Computed values

According to HSE06, interstitial Rh in alpha-Al2O3 (R-3c) (net spin 2 μB at charge +1 and 1 μB at charge 0) has a configuration coordinate displacement ΔQ for the +1/0 transition of 5.64 amu^½ Å and a largest atomic displacement between the +1 and 0 charge states of 0.47 Å. At the r2SCAN level, B-doped Σ3 (111)[1-10] symmetric tilt grain boundary of fcc Rh (most favorable segregation site, 1 solute per 0.75 nm²) shows a nearest Rh neighbour distance from the B solute of 2.03 Å, a Q<sub>Bader</sub>(B solute) of 0.31 e and a boron solute atomic volume from Voronoi analysis of 8.3 Å3. At the r2SCAN-D4//ωB97X-D3(BJ) level, the gas-phase dissociation Re(NH2) → Re + NH2 (remark: not checked against measurements) shows a ΔE<sub>diss</sub>(0 K) of 2.85 eV. According to r2SCAN, a Ga atom (neighbours O at 1.84, 1.85, 1.88 and 1.88 Å; H at 2.18 Å; nearest metal Zn at 2.85 Å; 2.18 Å from the defect) at interstitial H (charge 0; as H on metal; nearest metals Zn at 1.7 Å, Ga at 2.2 Å, Zn at 2.8 Å, Ga at 2.8 Å and Ga at 3.0 Å) in amorphous InGaZnO<sub>4</sub> (remark: a learned potential made the glass; this method's Ga and In couplings were 30 to 70% too small in two measured radicals; the isotropic part lacks core polarization; this form is never the stable one in HSE06) has a ⁶⁹Ga isotropic hyperfine coupling constant of -69.6 MHz, a principal ⁶⁹Ga hyperfine coupling constant of smallest magnitude of -64.2 MHz, a ⁶⁹Ga HFC tensor principal value of intermediate magnitude of -71.0 MHz and a ⁶⁹Ga hyperfine tensor eigenvalue of greatest magnitude of -73.7 MHz. According to ωB97M-V/C-PCM//B3LYP-D4, the aqueous cleavage of the Hf-O bond of Hf(OH)3-OSi(OH)3 (a cluster model of a silicate of Hf) by HF (3 further explicit waters, etchant at 1 mol/L, a path on which the metal first binds the new group) (remark: this method missed its lab check; includes the metal's uptake of water; the metal may hold too few waters; forms with a further bridge, which can be much lower, were left out) has a product-complex free energy at 25 °C, referenced to the free reactants of -89.9 kJ mol⁻¹. According to scalar-relativistic CCSD(T), the isolated neutral Rh–Rh diatomic system (different orbitals for different spins, lowest state found) (remark: unlike r2SCAN's) has a net number of unpaired electrons at 1.2 Å of 0.00 and a net number of unpaired electrons at 1.3 Å of 0.00. At the r2SCAN+rVV10 level, an inhibitor layer of diethyl disulfide (bound by Et2S2 → 2 C2H5S*) on bare TiN(100) surface (1.78 nm² supercell, coverage of 0.6 molecules/nm²) shows a covered area fraction (van der Waals spheres) of 0.25, a widest opening diameter of 9.1 Å and a mean z<sub>top</sub> of the molecules above the surface of 4.6 Å. At the r2SCAN level, vacant O site in amorphous Ga–Zn oxide (Ga:Zn = 5:1) (174-atom supercell, sample 8) (remark: a learned potential made the glass; not checked against measurements) shows a long-range migration barrier from the lowest-energy site, charge state +2 of 1.83 eV. At the B2GP-PLYP-D3(BJ)//ωB97X-D3(BJ) level, the gas-phase EI fragmentation CF<sub>3</sub>CH<sub>2</sub>CH<sub>3</sub> + e⁻ → [CF<sub>3</sub>CH<sub>2</sub>CH<sub>2</sub>]⁺ + H + 2e⁻ (parent molecule: 1,1,1-trifluoropropane) (remark: this method's mean absolute error is over its lab check's limit) shows a minimum energy thermochemically required for the reaction at 0 K of 13.06 eV. According to LDA, rutile TiO2 with 2 Ga for Ti and 1 O vacancy in 12 formula units (lowest arrangement found, stress-free, space group Pmm2, the ideal rutile cell's axes a ≤ b, single domain at 0 K and fixed strain) (remark: the same calculation in r2SCAN+rVV10 missed its lab check; functionals disagree over twofold along one direction; the cell is polar, so this may be a frozen ferroelectric's response; undoped rutile TiO2 comes out much too soft) has a mean static relative permittivity of 187, an ε<sub>s</sub> along a of 97.9, a static ε<sub>r</sub> along b of 97.9 and a static permittivity ε<sub>c</sub> of 366. At the HSE06 level, a near-interface As dangling bond with two As-Ga back bonds in Al<sub>2</sub>O<sub>3</sub>/As-terminated GaAs(001) (in the GaAs, 0.7 Å away from interface 1 with Al<sub>2</sub>O<sub>3</sub>, top (001) face, arsenic termination) (remark: one site in one model; this method failed its lab check on Si and SiC; includes rebonding) shows a configuration coordinate displacement ΔQ for the +1/-1 transition of 11.6 amu^½ Å. According to a collision-limit estimate on r2SCAN-D4//PBE0-D3(BJ), the gas-phase reaction GeMe3(OiPr) → GeMe3 + OiPr (remark: not checked against measurements) has an upper-bound log10 k(p→∞) at 200 °C, with k in s⁻¹ of -21.6, an upper-bound log10 k(p→∞) at 300 °C, with k in s⁻¹ of -14.4 and an upper-bound log10 k(p→∞) at 400 °C, with k in s⁻¹ of -9.4. According to r2SCAN+rVV10, the reaction O-H* + Ti(OiPr)4 → O-Ti(OiPr)3* + iPrOH (first ligand exchange) on amorphous HfO<sub>2</sub> with 6.7 OH/nm² (slab model with a 1.19 nm² lateral cell) (remark: crowded by its periodic images; one patch of a glass that a learned potential made) has a d(H–O) at the TS (bond formed) of 1.25 Å, a d(Ti–O) at the TS (bond formed) of 2.06 Å, a TS bond length of the O–H bond that is cleaved of 1.20 Å, a TS bond length of the Ti–O bond that is cleaved of 2.99 Å and a lower bound on the TS imaginary frequency of 745 cm^-1. According to detailed balance with unit sticking on optB88-vdW//rev-vdW-DF2, NbBr4 adsorbed on Si-terminated NbSi2(10-12) (remark: the same calculation in rev-vdW-DF2 missed its lab check on binding energies) has a log10 k<sub>des</sub> (s⁻¹) at 200 °C of -14.2, a log10 k<sub>des</sub> (s⁻¹) at 300 °C of -8.5 and a log10 k<sub>des</sub> (s⁻¹) at 400 °C of -4.6. According to HSE06 ΔSCF on r2SCAN+rVV10 geometries, a C atom (in C4H8O; bonded to H, O and C, and to Si of the surface) of reacted butanal (inserted into a surface Si-Si bond) on (OH + H)/Si(100)-(2×1) (one pair per dimer, all OH on one side of the row) (areal coverage of 0.85 per square nanometer) (remark: other products may be lower) has a C 1s BE (vs. E<sub>vac</sub> of the adsorbate-free surface, one-point calibration to experiment) of 290.08 eV. At the ωB97X-D3(BJ) level, the gas-phase silylation TS for TiI4 + SiHCl3 → Ti(SiCl3)I3 + HI (on the singlet potential energy surface) shows a length of the Ti-I bond being cleaved of 2.82 Å, an order of the breaking titanium-iodine bond from Mayer analysis of 0.63, a length of the H-Si bond being cleaved of 2.12 Å, an order of the breaking hydrogen-silicon bond from Mayer analysis of 0.06, an incipient Ti–Si bond distance of 2.62 Å and a Mayer bond order of the forming Ti-Si bond of 0.75. At the scalar-relativistic r2SCAN level, the Mg–K pair (neutral atoms, isolated) (lowest electronic state identified) shows an E(HOMO) at a distance of 1.5 Å of -2.46 eV, an E(HOMO) at a distance of 1.6 Å of -2.48 eV, an E(HOMO) at a distance of 1.8 Å of -2.45 eV, an E(HOMO) at a distance of 2 Å of -2.35 eV, an E(HOMO) at a distance of 2.2 Å of -2.23 eV and an E(HOMO) at a distance of 2.4 Å of -2.11 eV. According to optB88-vdW//r2SCAN+rVV10, the reaction O-[C5H13O2Si]* + MoF6 → O-MoF5* + [C5H13O2Si]F at a full inhibitor layer of trimethoxy(propyl)silane (bound by Si(nPr)(OMe)3 + H* → SiC5H13O2* + CH4O; 2.8 per nm²) on amorphous SiO<sub>2</sub> with 4.1 OH/nm² (1.45 nm² of surface per supercell) (remark: not checked against measurements; an unconfirmed saddle; one patch of a glass that a learned potential made; the slab has a lower form) has a ΔE‡ relative to the separated reactants of 0.99 eV and an energy barrier with respect to the adsorbed state of 1.38 eV. According to RPBE ΔSCF on r2SCAN+rVV10 geometries, a Si atom (bonded to H and N, and to 2 Ni of the surface) of intact adsorbed SiH3(NMe2) on bare NiAl(110) surface (areal coverage of 1.08 per square nanometer) (remark: not checked against measurements) has a core-level Si 2p3/2 binding-energy shift (relative to Si bonded to 3 H and N in gaseous SiH3(NMe2), after adding the adsorbate-free surface's work function) of -1.35 eV. According to HSE06, Ge on N's site in wurtzite AlN (P63mc) (charge +2, spin 3/2, about C3v symmetry, nucleus: N with 4 Al at 1.86 to 1.90 Å, 2.96 Å from the atom with the most spin, mean of 3 alike) has a nitrogen-14 hyperfine interaction tensor eigenvalue closest to zero of 4.03 MHz, a principal component of A(¹⁴N) with the second-largest magnitude of 4.05 MHz, a principal ¹⁴N hyperfine coupling constant of largest magnitude of 9.33 MHz and a core polarisation term of the ¹⁴N isotropic HFCC of -1.63 MHz. According to r2SCAN+rVV10, ZrO<sub>2</sub> in the tetragonal P42/nmc structure with Ba replacing 6.25% of the cations, charge-balanced by vacancies on 3.12% of the O sites (epitaxial constraint: polar phase (111), biaxial strain +2%, orientation of lowest energy for this phase, 1 SQS, Zr<sub>30</sub>Ba<sub>2</sub>O<sub>62</sub>) (remark: the tetragonal cell is distorted, and is tetragonal only on average) has a Q<sub>Bader</sub>(Ba), mean of 1.55 e, a Q<sub>Bader</sub>(Zr), mean of 2.69 e and a Q<sub>Bader</sub>(O), mean of -1.35 e. At the BEEF-vdW on rev-vdW-DF2 geometries level, an ordered monolayer of the thiol C6H6S (R-SH → RS* + ½ H2, R = phenyl) on pristine Ta(110) (3.72 molecules/nm², 2 per cell) (remark: this kind of calculation missed its lab check; such changes were mostly too negative; a packing with broken molecules is lower, so the layer may not last) shows a change in work function after coating (Δφ) of -1.77 eV. At the rev-vdW-DF2 on r2SCAN+rVV10 geometries level, the reaction La-O + H2O → La-OH + H-O of one molecule with one La-O bond in a-LaAlO<sub>3</sub> (for a single typical 2.48 Å bond, target La 8-fold coordinated by O, leaving O 4-fold by La at 94°, 98° and 147° to the bond) (remark: the same calculation in r2SCAN+rVV10 missed its lab check on reaction energies; a learned potential made the glass; other bonds change too; the search is unsure in glasses with a metal; the attacked bond doesn't fully break) shows a reaction energy relative to the gas-phase molecule and the pristine glass (negative = exothermic) of -0.27 eV. At the r2SCAN-D4//ωB97X-D3(BJ) level, AlBr<sub>3</sub>(C<sub>2</sub>H<sub>4</sub>) → AlBr<sub>2</sub>(C<sub>2</sub>H<sub>4</sub>) + Br (gas phase) (remark: not checked against measurements) shows a ΔE<sub>diss</sub>(0 K) of 3.54 eV.